Calculated properties

PBEsol on rescaled r2SCAN geometries gives a free-standing [21̄1̄0] NW (diameter 0.84 nm) of niobium disilicide (P6₂22, #180) (18 atoms per repeat, as Nb6Si12) (remark: partly reconstructed from the ideal cut) a density of states at the Fermi level of 0.390 states/(eV atom).
r2SCAN+rVV10 predicts that SiMe3(OEt) adsorbed on bare β-Mo2N(001) (coverage 0.69 per nm², intact) (remark: the surface is metastable, as it has a lower form) has a d_min(O_ads-Mo_surf) of 2.34 Å, a largest Δd(Si-O) on adsorption of 0.047 Å, a largest Δd(C-O) on adsorption of 0.033 Å and a largest Δd(C-H) on adsorption of 0.016 Å.
PBE0-D3(BJ)//ωB97X-D3(BJ) gives the gas-phase dissociative ionization e⁻ + Fe(CO)4(SMe2) → Fe(CO)3(SMe2) + CO⁺ + 2 e⁻ (remark: not checked against measurements; the double hybrid and the other functionals disagree; a ground state's spin is unsure) a thermochemical threshold at 0 K of 15.32 eV.
LAK on r2SCAN geometries gives an In atom (neighbours O at 2.08, 2.11, 2.13, 2.20 and 2.34 Å; H at 2.01 Å; nearest metal Zn at 3.12 Å; 2.01 Å from the defect) at an O vacancy holding two H (charge +1; as two H on metals; the missing O was bonded to 2 In, 1 Ga and 1 Zn; nearest metals In at 2.1 Å, In at 2.1 Å, Ga at 2.3 Å, Zn at 2.8 Å and Ga at 3.3 Å) in amorphous In-Ga-Zn oxide (In:Ga:Zn = 3:1:2) (remark: a learned potential made the glass; this form is never the stable one in HSE06) a s-like net spin within the atom's PAW radius of -0.002 electrons, a spin-up minus spin-down p occupancy of the atom's PAW sphere of -0.003 electrons and a nd↑ − nd↓ in the atom's PAW sphere of -0.001 electrons.
scalar-relativistic PBE0 predicts that an isolated system of one neutral zinc atom and one neutral cesium atom (lowest electronic state found, relative to the separate atoms) (remark: not checked against measurements) has a V(r = 0.7 Å) of 773.3 eV, a V(r = 0.8 Å) of 467.5 eV, a V(r = 0.9 Å) of 284.9 eV, a V(r = 1 Å) of 178.3 eV, a V(r = 1.1 Å) of 115.4 eV and a V(r = 1.2 Å) of 77.08 eV.
r2SCAN+rVV10 predicts that the band of the scissor of NH2 bonded to Al (the lower in wavenumber of 2 such; 6 modes per cell) on AlN(0001) covered by 3/4 ML NH₂ + 1/4 ML NH₃ at Al atop sites (1.0 nm² cell) (remark: the slab has an unscreened polarization field) has a harmonic band position averaged over modes with intensities as weights of 1504 1/cm and a harmonic band position after H → D exchange of 1115 1/cm.
harmonic transition-state theory on RPBE//rev-vdW-DF2 gives the reaction SiO* → O* + Si* on Ru(10-15) (remark: the saddle has no imaginary mode on a rigid slab) a lg(k_fwd/s⁻¹) at 200 °C of 1.0, a lg(k_fwd/s⁻¹) at 300 °C of 3.0, a lg(k_fwd/s⁻¹) at 400 °C of 4.5, a common logarithm of the rate constant of the back reaction in s⁻¹ per site, at 300 °C and unit coverages of 0.6 and a reactive sticking coefficient at 300 °C (log10) of 0.0.
Measurements on InP (F-43m) find a defect level above the valence band of 0.56 eV (for Cr, donor, substitutional, temperature-dependent Hall effect), a defect level above the valence band of 0.56 eV (for Cr, donor, Cr4+/Cr3+, temperature-dependent Hall effect), a defect level above the valence band of 0.96 eV (for Cr, acceptor) and a defect level below the conduction band of 0.39 eV (for Cr, acceptor, substitutional, temperature-dependent resistivity). HSE06 gives chromium replacing indium (Cr_In) in ZB indium phosphide (remark: less sure for a partly filled d or f shell; this method missed its lab check) a (+/0) thermodynamic transition level above the valence band edge of 0.22 eV, a (+/0) thermodynamic transition level below the conduction band edge of 1.19 eV, a (0/−) thermodynamic transition level above the valence band edge of 0.79 eV and a (0/−) thermodynamic transition level below the conduction band edge of 0.62 eV.